Computed values

Within HSE06 band edges on the r²SCAN+rVV10 line-up, a shorted capacitor of wurtzite AlN (0001) between Ti-ended TiN(111) electrodes (8 cation planes thick, rock-salt TiN strained to fit the film, abrupt single-domain model, with 2/3 N added for each outermost cation at its top interface, polarized away from the top interface) (remark: this method missed its lab check; an electrode reconstructed) is found to have an electron barrier (interface that the polarization points away from) of 3.23 eV, an electron barrier (interface that the polarization points toward) of 2.63 eV, a hole barrier (interface that the polarization points away from) of 2.42 eV and a hole barrier (interface that the polarization points toward) of 3.02 eV.
an MFM capacitor of tetragonal (P4mm) KNbO$_3$ (001) with its VN(001) top and bottom electrodes shorted (16 cation planes thick, ending in NbO2 below and KO above, rock-salt VN strained to fit the film, started as one domain, polarized away from the top interface) was studied in PBEsol on r²SCAN+rVV10 geometries (remark: the same calculation in HSE06 missed its lab check; sensitive to the k-mesh; carriers spilled into the film in r2SCAN+rVV10, so barriers and fields reflect a pinned band edge, not the interface), where its electron barrier (interface that the polarization points away from) equals -0.52 eV, its electron barrier (interface that the polarization points toward) equals -0.31 eV, its hole barrier (interface that the polarization points away from) equals 2.07 eV and its hole barrier (interface that the polarization points toward) equals 1.86 eV.
Within HSE06 band edges on the r²SCAN+rVV10 line-up, a shorted capacitor of wurtzite AlN (0001) between TaC(110) electrodes (8 cation planes thick, rock-salt TaC strained to fit the film, abrupt single-domain model) (remark: this method missed its lab check; an electrode reconstructed) is found to have an electron barrier (interface that the polarization points away from) of 2.77 eV, an electron barrier (interface that the polarization points toward) of 2.68 eV, a hole barrier (interface that the polarization points away from) of 2.89 eV and a hole barrier (interface that the polarization points toward) of 2.99 eV.
a short-circuited VN(111)/Al$_{0.86}$B$_{0.14}$N(0001)/VN(111) capacitor with a wurtzite film and N-terminated electrodes (t = 8 cation layers, cation-ordered alloy (minority species in zigzag chains), VN (B1) strained to lattice-match the film, monodomain state) was studied in LDA on r²SCAN+rVV10 geometries (remark: the same calculation in HSE06 missed its lab check; an electrode reconstructed; an interface reacted; sensitive to spin), where its electron barrier (interface that the polarization points away from) equals 3.41 eV, its electron barrier (interface that the polarization points toward) equals 3.22 eV, its hole barrier (interface that the polarization points away from) equals 1.15 eV and its hole barrier (interface that the polarization points toward) equals 1.34 eV.
Within PBEsol with a finer k-mesh on r²SCAN+rVV10 geometries, an MFM capacitor of tetragonal (P4mm) KNbO$_3$ (001) with its TiN(001) top and bottom electrodes shorted (16 cation planes thick, ending in NbO2 below and KO above, rock-salt TiN strained to fit the film, started as one domain, polarized away from the top interface) (remark: the same calculation in HSE06 missed its lab check; the electrode is strained by up to 6.0%; sensitive to the k-mesh; carriers spilled into the film in r2SCAN+rVV10, so barriers and fields reflect a pinned band edge, not the interface) is found to have an electron barrier (interface that the polarization points away from) of -0.32 eV, an electron barrier (interface that the polarization points toward) of -0.25 eV, a hole barrier (interface that the polarization points away from) of 1.87 eV and a hole barrier (interface that the polarization points toward) of 1.80 eV.
Within PBEsol with a finer k-mesh on r²SCAN+rVV10 geometries, (001)-oriented polar orthorhombic Hf$_{0.5}$Zr$_{0.5}$O$_2$ (space group Pca2_1) between short-circuited oxygen-terminated RuO$_2$(100) electrodes (8 cation planes thick, ordered alloy, rutile RuO2 strained to fit the film, abrupt single-domain model, polarization counted from cubic fluorite, with 1 O removed for each outermost cation at its top interface, polarized toward the top interface) (remark: the same calculation in HSE06 missed its lab check; an electrode reconstructed) is found to have an electron barrier (interface that the polarization points away from) of 3.06 eV, an electron barrier (interface that the polarization points toward) of 2.05 eV, a hole barrier (interface that the polarization points away from) of 1.00 eV and a hole barrier (interface that the polarization points toward) of 2.01 eV.
Within r²SCAN+rVV10, (001)-oriented polar orthorhombic ZrO$_2$ (space group Pca2_1) between short-circuited (110)-oriented molybdenum electrodes (8 cation planes thick, bcc Mo strained to fit the film, abrupt single-domain model, polarization counted from cubic fluorite, with 1 O removed for each outermost cation at its top interface, polarized away from the top interface) (remark: the same calculation in HSE06 missed its lab check) is found to have an electron barrier (interface that the polarization points away from) of 1.20 eV, an electron barrier (interface that the polarization points toward) of 1.41 eV, a hole barrier (interface that the polarization points away from) of 3.21 eV and a hole barrier (interface that the polarization points toward) of 3.01 eV.
a shorted capacitor of polar (Pca21) Hf0.5Zr0.5O2 (001) between Si-ended CoSi2(001) electrodes (8 cation planes thick, ordered alloy, fluorite-type CoSi2 strained to fit the film, abrupt single-domain model, polarization counted from cubic fluorite, with 1/2 O removed and 1/2 N added for each outermost cation at its top interface, polarized toward the top interface) was studied in LDA on r²SCAN+rVV10 geometries (remark: the same calculation in HSE06 missed its lab check; the electrode is strained by up to 5.1%), where its electron barrier (interface that the polarization points away from) equals 1.26 eV, its electron barrier (interface that the polarization points toward) equals 1.70 eV, its hole barrier (interface that the polarization points away from) equals 2.71 eV and its hole barrier (interface that the polarization points toward) equals 2.26 eV.
a Pca2_1 Hf$_{0.5}$Zr$_{0.5}$O$_2$(111) ferroelectric capacitor with Rh(111) electrodes under short-circuit boundary conditions (6 cation planes thick, ordered alloy, fcc Rh strained to fit the film, abrupt single-domain model, polarization counted from cubic fluorite, with 1/2 O added for each outermost cation at its top interface, polarized toward the top interface) was studied in LDA on r²SCAN+rVV10 geometries (remark: the same calculation in HSE06 missed its lab check), where its electron barrier (interface that the polarization points away from) equals 1.86 eV, its electron barrier (interface that the polarization points toward) equals 2.43 eV, its hole barrier (interface that the polarization points away from) equals 2.12 eV and its hole barrier (interface that the polarization points toward) equals 1.56 eV.
Within r²SCAN+rVV10, a shorted capacitor of wurtzite Al0.86B0.14N (0001) between Mo-ended MoN(0001) electrodes (8 cation planes thick, ordered alloy with zigzag chains of the rarer cation, NiAs-type MoN strained to fit the film, single domain) (remark: the same calculation in HSE06 missed its lab check; the electrode is strained by up to 6.4%; an interface reacted) is found to have an electron barrier (interface that the polarization points away from) of 2.37 eV, an electron barrier (interface that the polarization points toward) of 2.55 eV, a hole barrier (interface that the polarization points away from) of 2.74 eV and a hole barrier (interface that the polarization points toward) of 2.55 eV.
Within TASK on r²SCAN+rVV10 geometries, (0001)-oriented wurtzite Al$_{0.67}$Sc$_{0.33}$N between shorted (111)-oriented platinum electrodes (8 cation planes, ordered alloy with zigzag chains of the minority cation, fcc Pt strained to the film, abrupt single-domain model, first metal plane of the top electrode replaced by W, polarization pointing away from the top interface) (remark: the same calculation in HSE06 missed its lab check) is found to have an electron barrier (interface that the polarization points away from) of 0.99 eV, an electron barrier (interface that the polarization points toward) of 2.77 eV, a hole barrier (interface that the polarization points away from) of 3.07 eV and a hole barrier (interface that the polarization points toward) of 1.29 eV.
Within LDA on r²SCAN+rVV10 geometries, (0001)-oriented wurtzite AlN between short-circuited (110)-oriented TiC electrodes (8 cation layers thick, rock-salt TiC strained to match the film, single domain) (remark: the same calculation in HSE06 missed its lab check; an electrode reconstructed; an interface reacted) is found to have an electron barrier (interface that the polarization points away from) of 2.33 eV, an electron barrier (interface that the polarization points toward) of 1.92 eV, a hole barrier (interface that the polarization points away from) of 1.97 eV and a hole barrier (interface that the polarization points toward) of 2.39 eV.